DFT results

When CHNH₂* → CHNH* + H* on Al/Ni-terminated NiAl(110) is calculated with RPBE//rev-vdW-DF2 (remark: not checked against measurements), the ΔE of reaction with adsorbates at infinite separation is -0.13 eV. We ran r²SCAN on HSE06 geometries on a Zn vacancy (V_Zn) in zincite (zinc oxide) (charge +1, spin 3/2, about C3v symmetry, nucleus: Zn with 4 O at 1.96 to 1.98 Å, 4.84 Å from the atom with the most spin, mean of 6 alike) (remark: the sign means little, as η is near 1) and found that its zinc-67 nuclear quadrupole coupling constant (NQCC) is 2.10 MHz. When Si-doped Ge (Fd-3m, 3.12 at.% substitutional Si, 1.4×10²¹ cm⁻³) (regularly spaced neutral dopants, constrained to the pristine r2SCAN cell) is calculated with r²SCAN, the average linear lattice strain if the cell were allowed to relax is -0.147 % and the ratio of linear lattice strain to dopant concentration, ε/N is -1.07 Å3. When the formation of 2 NH₂* from N₂H₄* on Mo(110) at a precoverage of 7.1 NH nm⁻² (slab cell with a surface area of 1.12 nm²) is calculated with rev-vdW-DF2 (remark: the layer has a lower arrangement that the search missed; the search may have missed a lower arrangement of the layer), the breaking N–N bond length in the transition state is 1.79 Å, the absolute value of the transition-state imaginary frequency, frozen slab is 520 cm⁻¹, the q_Bader(ads) at the TS is -0.27 e and the ΔE_ZPE‡ for the forward reaction is -0.10 eV. We ran RPBE on rescaled rev-vdW-DF2 geometries on N diffusion toward the bulk at the Ir(100) surface (1.7 nitrogen atoms nm⁻², surface to subsurface (depth ≤ 2.15 Å), most stable site in each region) (remark: the real surface reconstructs, unlike this one) and found that its zero-point-exclusive overall barrier height is 2.41 eV. When an isolated pair of neutral Be and Lu atoms (lowest electronic state found, spin-unrestricted) is calculated with scalar-relativistic r²SCAN, the N↑ − N↓ at 0.15 Å separation is 5, the N↑ − N↓ at 0.2 Å separation is 5, the N↑ − N↓ at 0.25 Å separation is 5, the N↑ − N↓ at 0.3 Å separation is 5, the N↑ − N↓ at 0.35 Å separation is 3 and the N↑ − N↓ at 0.4 Å separation is 1. When the decomposition of surface-bound CH₂CH to surface-bound C₂H₂ and hydrogen adatom on Cu(111) is calculated with RPBE//rev-vdW-DF2, the ETS − EIS, with the adsorbed reactant as initial state is 0.97 eV. We ran RPBE//rev-vdW-DF2 on RuI₃ adsorbate on RuAl(100), Al-terminated (remark: the same calculation in rev-vdW-DF2 missed its lab check; some starts fell apart, so it may be short-lived) and found that its surface binding energy of the adsorbate, Eb (negative if bound) is -4.42 eV and its formation energy, ΔE_form, using solid Ru, HI gas and H₂ gas as references is -3.25 eV. When rutile-phase TiO₂ ((110) film at -3% biaxial strain, space group Imma, the ideal rutile cell's axes a ≤ b, single domain at 0 K and fixed strain) is calculated with PBEsol (remark: the same calculation in r2SCAN+rVV10 missed its lab check; functionals give different space groups; undoped rutile TiO2 comes out much too soft), the average static dielectric constant is 75.3, the static εr perpendicular to the film surface is 65.1, the total (electronic + ionic) dielectric constant along a is 55.3, the static dielectric tensor component εbb is 55.3 and the total (ionic + electronic) dielectric constant in the c direction is 115. When a rearranged form of amorphous InGaZnO4 with OH, after adsorbing 3.4 HCl per nm² (1.16 nm² cell) is calculated with r²SCAN+rVV10 (remark: a rebuilt layer, which a real surface needn't reach; one patch of a glass that a learned potential made), the avg. Bader partial charge prior to modification, surface Zn binding 1 added Cl is 1.33 e, the mean Bader charge of surface Zn bonded to 1 added Cl, after modification is 1.31 e, the mean interatomic distance, prior to modification, along the Zn–O back bonds that stay intact, for surface Zn binding 1 added Cl is 1.946 Å and the mean d(Zn–O) of intact back bonds, post-modification, surface Zn with 1 added Cl is 1.988 Å. When a Cl–Mg defect pair (Cl_C–Mg_Si) in 4H-silicon carbide (4H polytype, charge -1, C1 symmetry, atom: the defect's Mg, with 3 C and 1 Cl as neighbours) is calculated with r²SCAN, the on-site force constant along the stiffest axis (all other atoms fixed) is 18.1 eV/Å², the on-site IFC (intermediate axis, other atoms fixed) is 17.2 eV/Å² and the self-force constant along the softest principal axis with the rest of the lattice frozen is 11.1 eV/Å². We ran transition-state theory on ωB97M-V//r²SCAN+rVV10 on dimethylbis(methylcyclopentadienyl)hafnium adsorbed on a-Si₃N₄ with 4.3 NH₂/nm² and 4.3 NH/nm² (2.33 nm² surface unit cell, gas-phase pressure of 10 Pa) (remark: not checked against measurements; one patch of a glass that a learned potential made; the slab has a lower form) and found that its log10 of the equilibrium fractional coverage of the molecular (non-dissociated) precursor state at 250 °C, ignoring its reactions is -5.5. We ran transition-state theory on r²SCAN+rVV10 on the reaction O-H* + WCl5 → O-WCl4* + HCl at a full inhibitor layer of bis(dimethylamino)dimethylsilane (bound by SiMe2(NMe2)2 + H* → SiC4H12N* + C2H7N; 2.1 per nm²), less one molecule per cell, on amorphous SiO₂ with 4.1 OH/nm² (1.45 nm² surface unit cell, gas-phase pressure of 10 Pa) (remark: not checked against measurements; one patch of a glass that a learned potential made; the reference layer relaxed to a lower form; the slab has a lower form; with estimated vibrations) and found that its log₁₀ of the net reaction rate per surface site (s⁻¹) at 250 °C, side reactions ignored is -1.6, its log₁₀ of the net reaction rate per surface site (s⁻¹) at 400 °C, side reactions ignored is -1.4 and its log₁₀ of the net reaction rate per surface site (s⁻¹) at 550 °C, side reactions ignored is -1.2. We ran rev-vdW-DF2//r²SCAN+rVV10 on tricarbonyl(trimethylenemethane)ruthenium adsorbed on a full inhibitor layer of trimethoxy(propyl)silane (bound by Si(nPr)(OMe)3 + H* → SiC5H13O2* + CH4O; 2.3 per nm²) on hydroxylated m-ZrO₂(-111) with 4.5 bridging OH/nm² (in-plane cell area 1.33 nm²) (remark: not checked against measurements; includes a rearrangement of the surface) and found that its molecular ΔE_ads (negative for binding) is -0.39 eV. We ran PBEsol ΔSCF on r²SCAN+rVV10 geometries on an O atom (in CO2; bonded to C; accepting an H bond from O) of reacted CO2 (turned into CHO3 (with OH from the slab, on Hf)) on amorphous HfO2 with 6.7 OH per nm² (coverage 0.84 per nm²) (remark: its lab check passed, but had no case like this; one small patch, and a learned potential made the glass; other products may be lower) and found that its O 1s core-level binding energy (CLBE, from the surface's pre-adsorption vacuum level, aligned to one measured peak) is 535.92 eV and its binding energy offset of the oxygen 1s photoemission peak from the substrate's own peak is 1.41 eV. When wurtzite-type AlN with zinc substituted on 8.33% and hafnium on 8.33% of the cation sites (film orientation (0001), -3% biaxial strain, single quasi-random Al₄₀Zn₄Hf₄N₄₈ supercell, mono-domain) is calculated with r²SCAN+rVV10 (remark: not checked against measurements), the elastic modulus C11 is 408 GPa, the elastic modulus C12 is 183 GPa, the elastic modulus C13 is 125 GPa, the elastic modulus C33 is 402 GPa and the elastic modulus C44 is 90 GPa. We ran r²SCAN+rVV10//rev-vdW-DF2 on the reaction H2O* + O* → 2 OH* on Si-terminated MnP-type RhSi(011) (axes b < a < c) (remark: not checked against measurements) and found that its ΔE of reaction with adsorbates at infinite separation is -2.11 eV. When a Cl atom (in C2H6ClSi; bonded to Si, and to Ru of the surface) of reacted SiMe2Cl2 (split into C2H6ClSi (on Ru) and Cl (on Ru)) on bare Ru(0001) surface (θ = 0.99 nm⁻²) is calculated with RPBE ΔSCF on r²SCAN+rVV10 geometries (remark: not checked against measurements; other products may be lower), the core-level Cl 2p3/2 binding-energy shift (relative to Cl bonded to Si in gaseous SiMe2Cl2, after adding the adsorbate-free surface's work function) is -1.90 eV. When the etch step (*Si)SiF3 + F(g) → *Si• + SiF4(g) (F• breaking the last Si-Si back bond; once the site has reacted with 2 F2) on Si(100)(2×1)-F, one F atop each dimer atom (1.18 nm² slab cell) is calculated with RPBE//r²SCAN+rVV10 (remark: not checked against measurements; its electronic state is in doubt), the energy of the adsorbed products relative to the separated reactants, before desorption is -4.82 eV and the energy to desorb the gaseous product is -0.28 eV. We ran LAK + a wind-force scattering model on the jump of one solute Rh atom into a neighboring W vacancy in W in Im-3m (2.74 Å jump with fractional vector 0.5, 0.5, 0.5) (remark: the same calculation in r2SCAN missed its lab check; its sign is often wrong in transition metals) and found that its wind effective charge–resistivity product K for current along the hop direction (negative if the atom is pushed with the electrons) is -596 μΩ-cm. We ran transition-state theory on rev-vdW-DF2//r²SCAN+rVV10 on the reaction Ru(chd)(CO)3 → Ru(chd)(CO)2* + CO (Ru(chd)(CO)3 = tricarbonyl(1,3-cyclohexadiene)ruthenium) on O-terminated TiN(111) with 1 ML O on the sites of the next N layer and H on 1/3 of the O atoms (0.93 nm² surface unit cell, gas-phase pressure of 10 Pa) (remark: not checked against measurements) and found that its Arrhenius activation energy for product desorption into the gas phase at 250 °C is 0.17 eV and its log10 of the desorption rate constant of the gaseous product in s⁻¹ at 250 °C is 12.8. When the reaction Rh(Me-amd)(CO)2(g) + 2 (CH3)2NNH2(g) → Rh(s) + 2 CH3NCH2(g) + 4 HCN(g) + 2 CO(g) + 11/2 H2(g) (Me-amd: N,N'-dimethylacetamidinate) is calculated with r²SCAN+rVV10//rev-vdW-DF2 (remark: this method missed its lab check, putting depositions too far uphill), the reaction energy from total electronic energies is 9.58 eV, the ΔrG at 200 °C, pi = 1 bar for every gas is 0.86 eV, the ΔrG at 300 °C, pi = 1 bar for every gas is -0.60 eV and the ΔrG at 400 °C, pi = 1 bar for every gas is -2.08 eV. We ran r²SCAN + Boltzmann transport with electron-phonon scattering on MgCd in Pmma, orthorhombic (lattice parameters b < a < c) (remark: this method missed its lab check) and found that its phonon-limited electrical resistivity along a at 295 K is 6.49 μΩ-cm, its phonon-limited electrical resistivity along b at 295 K is 5.25 μΩ-cm, its ρph along the c axis at 295 K is 7.78 μΩ-cm, its phonon-limited resistivity 3/Tr(σ) at 295 K is 6.34 μΩ-cm and its phonon-limited electron mean free path at 295 K, calculated as ρλ divided by the phonon-limited resistivity is 20.2 nm. When the reaction O-H* + MoOCl4 → O-MoOCl3* + HCl on disordered RuO₂ layer on Ru(0001), with 3.8 OH per nm² (a model of ruthenium's native oxide) (in-plane cell area 1.57 nm²) is calculated with r²SCAN+rVV10 (remark: one patch of a glass that a learned potential made; other bonds change too), the Mo–O bond length of the newly formed bond in the product is 1.75 Å. We ran r²SCAN on a free-standing 0.4 nm thick (111) film of ZrN in Fm-3m (3 atomic layers, both faces Zr-terminated) (remark: magnetic here, unlike the bulk, perhaps spuriously) and found that its relaxed d_1,2 (top layer = 1) is 1.241 Å and its relaxed d_2,3 (top layer = 1) is 1.241 Å. We ran RPBE on rescaled r²SCAN geometries on an unsupported Ø 0.96 nm nanowire with [001] axial orientation, made of copper dialuminide in I4/mcm, tetragonal (24 atoms per unit cell, composition Al₁₆Cu₈) (remark: not checked against measurements; partly reconstructed from the ideal cut) and found that its excess energy with respect to bulk at 0 K is 0.429 eV/atom and its (E − E_bulk)/A at 0 K (A the nominal surface area) is 1.10 J m⁻². We ran rev-vdW-DF2 on *HN(CH₃)₂ → *N(CH₃)₂ + *H on Mo₅Si₃(110) (Si-terminated) (remark: this method missed its lab check) and found that its ETS − EIS, with the adsorbed reactant as initial state is 0.82 eV and its energy of the activated complex relative to the reactant in the gas phase is -0.28 eV. When an O atom (bonded to 3 In; 2.66 Å from the defect) at an O vacancy holding two H (charge 0; as two H on metals; the missing O was bonded to 4 In; nearest metals In at 2.2 Å, In at 2.2 Å, In at 2.2 Å, In at 2.3 Å and In at 3.7 Å) in amorphous InGaZnO_x (In/Ga/Zn molar ratio 4/1/1) is calculated with r²SCAN (remark: such values missed their lab check; a learned potential made the glass; includes a lasting rearrangement of the glass), the oxygen-17 quadrupolar coupling C_Q is 4.72 MHz and the ηQ is 0.70. We ran RPBE on r²SCAN geometries on Zn diffusing by the vacancy mechanism in TiAlN₂ in I4₁/amd, tetragonal (ordered alloy, substitutional on the N site, paired with a N vacancy) (remark: the same calculation in r2SCAN missed its lab check) and found that its diffusion activation energy at constant vacancy concentration is 2.23 eV. We ran r²SCAN on polar orthorhombic (Pca21) Hf0.5Zr0.5O2 with Ge on 6.25% of the cation sites and Ti on 6.25% of the cation sites (stress-free, one quasi-random Hf14Zr14Ge2Ti2O64 cell) and found that its mean static k value at fixed strain is 32.7, its long-axis (a) static dielectric constant, strain-clamped is 21.3, its static relative permittivity εr along the b axis at constant strain is 35.2 and its static relative permittivity εr along the polar c-axis at constant strain is 41.4. When CH₂C* → CHC* + H* on Co/Si-terminated CoSi(100) is calculated with rev-vdW-DF2, the breaking C-H bond distance at the TS is 1.78 Å, the absolute value of the transition-state imaginary frequency, frozen slab is 651 cm⁻¹, the q_Bader(ads) at the TS is -1.66 e and the ΔE_ZPE‡ for the forward reaction is -0.15 eV. When polar orthorhombic (Pca21) Hf0.5Zr0.5O2 with Mg on 3.12% of the cation sites and compensating vacancies on 1.56% of the O sites ((001) film at 0% biaxial strain, one quasi-random Zr16Hf15MgO63 cell, lowest unconstrained path found for polarization reversal in 32 formula units) is calculated with HSE06 on r²SCAN+rVV10 geometries, the computed bandgap energy (at the transition state) is 5.61 eV.